LaPuNBr3 (No. 12) by r2SCAN+rVV10 => avg. Bader vol. (La) 21.0 Å³, avg. Bader vol. (Pu) 20.9 Å³, avg. Bader vol. (N) 16.9 Å³, avg. Bader vol. (Br) 35.3 Å³
LiYW2O8 (lithium yttrium tungstate) (No. 13) by DFT (r2SCAN) => avg. Bader vol. (Li) 3.4 Å³, avg. Bader vol. (Y) 12.4 Å³, avg. Bader vol. (W) 9.0 Å³, avg. Bader vol. (O) 14.0 Å³
MgCrIn5 (No. 123) by DFT (r2SCAN) => avg. Bader vol. (Mg) 7.5 Å³, avg. Bader vol. (Cr) 16.1 Å³, avg. Bader vol. (In) 28.6 Å³
V2MnFe (P4/mmm) by DFT (r2SCAN) => avg. Bader vol. (V) 11.4 Å³, avg. Bader vol. (Mn) 14.9 Å³, avg. Bader vol. (Fe) 15.2 Å³
ScCoGe (P4/nmm) by DFT (r2SCAN) => avg. Bader vol. (Sc) 11.5 Å³, avg. Bader vol. (Co) 13.3 Å³, avg. Bader vol. (Ge) 23.1 Å³
TiVRuAl (No. 216) by DFT (r2SCAN) => avg. Bader vol. (Ti) 10.0 Å³, avg. Bader vol. (V) 12.9 Å³, avg. Bader vol. (Ru) 25.6 Å³, avg. Bader vol. (Al) 9.4 Å³
Y6Cu11O24 (No. 2) by DFT (r2SCAN) => avg. Bader vol. (Y) 11.9 Å³, avg. Bader vol. (Cu) 9.2 Å³, avg. Bader vol. (O) 11.7 Å³
Li3GaN2 (Ia-3) by DFT (r2SCAN) => avg. Bader vol. (Li) 2.9 Å³, avg. Bader vol. (Ga) 10.1 Å³, avg. Bader vol. (N) 17.9 Å³
AgPbF6 (No. 2) by DFT (r2SCAN) => avg. Bader vol. (Ag) 15.2 Å³, avg. Bader vol. (Pb) 13.2 Å³, avg. Bader vol. (F) 15.6 Å³
K2NaTlAs2 (No. 72) by r2SCAN+rVV10 => avg. Bader vol. (K) 24.2 Å³, avg. Bader vol. (Na) 10.0 Å³, avg. Bader vol. (Tl) 26.6 Å³, avg. Bader vol. (As) 45.7 Å³
TlInNpBr6 (P42nm) by r2SCAN+U => avg. Bader vol. (Tl) 34.1 Å³, avg. Bader vol. (In) 32.1 Å³, avg. Bader vol. (Np) 19.8 Å³, avg. Bader vol. (Br) 42.3 Å³
Si3PH9 (No. 14) by r2SCAN+rVV10 => avg. Bader vol. (Si) 7.1 Å³, avg. Bader vol. (P) 33.6 Å³, avg. Bader vol. (H) 13.4 Å³